vdW-DF2 run on As6GaIn7Sb2 (Pm), lead-for-indium substitution (Pb_In) (site 6 of 7), on 1 of 14 sublattice sites (remark: doubtful: it includes the strain energy of another functional's geometry) finished: substitution energy E_sub = 0.69 eV
r2SCAN run on InNSc2 (R-3m), neutral indium self-interstitial (In_i), 28-atom supercell finished: maximum atomic displacement in the host lattice = 0.663 Å
optB88-vdW run on Ca2MgPt2, (100) thin film, thickness of about 9 Å, with substitution of the outermost Ca by Cd (remark: doubtful) finished: mean density of states in a window of roughly ±0.2 eV centred on E_F = 0.340 states/eV per atom
PBEsol run on GeIrSe, (001) thin film, ≈14-Å-thick layer, indices in the ordered crystal's lattice basis finished: E_vac − E_F = 4.75 eV
PBEsol run on GaP (P4_2/mnm) finished: E_form = -0.32 eV/atom; vs expt.: GaP (cubic, F-43m): formation enthalpy -102 kJ/mol, or -0.529 eV/atom
HSE03 run on BaCaCoN2 (C2/m) finished: maximum local spin moment = 1.597 μ_B
PET-OMat-S+D3(BJ) (machine-learned potential) run on Mg5BeS3Te3 (Cm) finished: bulk modulus = 46 GPa
MS-B86bl run on HfSi2 (P6222) (remark: doubtful: it includes the strain energy of another functional's geometry) finished: E_form = -0.45 eV/atom
PBEsol run on Ba2Ga3Si (P-6m2), copper-for-silicon substitution (Cu_Si), on 1 of 4 sublattice sites finished: mean density of states in a window of roughly ±0.4 eV centred on E_F = 0.632 states/eV per atom
HSE06 run on MoPt2W (Pm) finished: mean density of states in a window of roughly ±0.4 eV centred on E_F = 0.553 states/eV per atom
PBEsol run on (100)-oriented Bi2OSc4 surface (I4/mmm), slab thickness = 10.7 Å finished: mean density of states in a window of roughly ±0.2 eV centred on E_F = 1.019 states/eV per atom
r2SCAN run on Al2C2CrHf3 (P3m1) (remark: doubtful) finished: mean density of states in a window of roughly ±0.4 eV centred on E_F = 0.342 states/eV per atom
HISS run on CoMg2NiSb2 (Ibam) finished: calculated band gap E_g = 0.00 eV
PBEsol run on Br5ClKMgSb (P1) (remark: doubtful) finished: hole effective mass (harmonic mean over directions) = 4.034 mₑ
PET-OMat-S+D3(BJ) (machine-learned potential) run on Al2As4BIn2P (Cm) finished: aggregate compressional wave velocity V_P = 4.977 km s⁻¹, transverse sound velocity v_t of the polycrystalline aggregate = 2.675 km s⁻¹, θ_D from the mean sound velocity = 317.3 K
r2SCAN run on BaGa3Mg (I-4m2) finished: mean density of states in a window of roughly ±0.2 eV centred on E_F = 0.342 states/eV per atom, G_Hill = 33.88 GPa, Young's modulus (Voigt–Reuss–Hill average) = 82.04 GPa, elastic stiffness constant C11 = 79.66 GPa, elastic stiffness constant C12 = 33.27 GPa, elastic stiffness constant C13 = 30.27 GPa
HISS+SOC run on O8SrTi4 (R-3m), yttrium-for-strontium substitution (Y_Sr), on 1 of 4 sublattice sites finished: mean density of states in a window of roughly ±0.4 eV centred on E_F = 0.187 states/eV per atom
r2SCAN-L run on Hf5Te4 (I4/m) finished: mean density of states in a window of roughly ±0.4 eV centred on E_F = 0.587 states/eV per atom
r2SCAN+SOC run on (100)-oriented AlCuFe surface (P4/nmm), slab thickness = 4.4 Å finished: mean density of states in a window of roughly ±0.2 eV centred on E_F = 0.509 states/eV per atom, maximum local spin moment = 3.012 μ_B, magnitude of the largest atomic orbital magnetic moment = 0.055 μ_B
r2SCAN+rVV10 run on CdMgS6Zn4 (R3) finished: calculated width of the largest electronic gap close to E_F = 2.624 eV, calculated energy gap between occupied and unoccupied states = 2.624 eV
HSE06 run on (010)-oriented AuFeSb4 surface (P2_1/c), slab thickness = 12.8 Å finished: mean density of states in a window of roughly ±0.2 eV centred on E_F = 0.316 states/eV per atom, spin polarization ratio near the Fermi energy = 11.70 %, maximum local spin moment = 2.558 μ_B
PBEsol run on AlCuFeTi (F-43m) finished: mean density of states in a window of roughly ±0.4 eV centred on E_F = 0.807 states/eV per atom
MS0 run on BiS5Sb3Te (Pm) (remark: doubtful: it includes the strain energy of another functional's geometry) finished: E_form = -0.17 eV/atom
r2SCAN run on Cl6CsInV (P312), neutral chlorine monovacancy (v_Cl), 27-atom supercell (remark: not the ground state) finished: M_tot per cell = 8 μ_B, maximum local spin moment = 2.432 μ_B